Simulation summary

## Yb3LuPd4 in Im-3m
DFT-PBEsol results
direction-averaged CLTE (PBEsol, full QHA, T = 300 K): 15.7 10⁻⁶/K
magnitude ratio of negative to positive mode contributions to the CTE at 300 K (PBEsol): 1 %

## LaNi2P2 in I4/mmm
DFT-PBEsol results
direction-averaged CLTE (PBEsol, full QHA, T = 300 K): 17.3 10⁻⁶/K
magnitude ratio of negative to positive mode contributions to the CTE at 300 K (PBEsol): 0.0 %

## Ho2TcIn in Fm-3m
DFT-PBEsol results
direction-averaged CLTE (PBEsol, full QHA, T = 300 K): 10.0 10⁻⁶/K
magnitude ratio of negative to positive mode contributions to the CTE at 300 K (PBEsol): 0.0 %

## NaSnAs in P6_3mc
PBEsol, fully quasi-harmonic results
direction-averaged CLTE (PBEsol, full QHA, T = 300 K): 21.3 10⁻⁶/K

## HoIn3 in Pm-3m
PBEsol, fully quasi-harmonic results
direction-averaged CLTE (PBEsol, full QHA, T = 300 K): 19.7 10⁻⁶/K

## Mg2Pd6B in Fm-3m
DFT-PBEsol results
direction-averaged CLTE (PBEsol, full QHA, T = 300 K): 11.1 10⁻⁶/K
magnitude ratio of negative to positive mode contributions to the CTE at 300 K (PBEsol): 0.0 %

## B2 ScAl
PBEsol, fully quasi-harmonic results
direction-averaged CLTE (PBEsol, full QHA, T = 300 K): 13.9 10⁻⁶/K

## Zr2HgN in P6_3/mmc
PBEsol, fully quasi-harmonic results
direction-averaged CLTE (PBEsol, full QHA, T = 300 K): 7.9 10⁻⁶/K

## hexagonal zirconium monoxide
PBEsol, fully quasi-harmonic results
direction-averaged CLTE (PBEsol, full QHA, T = 300 K): 6.6 10⁻⁶/K

## Ti2ReB2 in P4/mbm
PBEsol, fully quasi-harmonic results
direction-averaged CLTE (PBEsol, full QHA, T = 300 K): 5.5 10⁻⁶/K

## Pa2Os3Al9 in Cmcm
DFT-PBEsol results
direction-averaged CLTE (PBEsol, full QHA, T = 300 K): 8.4 10⁻⁶/K
fraction of the positive expansion contribution compensated by NTE modes (mode Grüneisen parameter γi < 0) at 300 K, calculated with PBEsol: 0.0 %

## NdScNi4 in F-43m
DFT-PBEsol results
direction-averaged CLTE (PBEsol, full QHA, T = 300 K): 13.6 10⁻⁶/K
magnitude ratio of negative to positive mode contributions to the CTE at 300 K (PBEsol): 0.0 %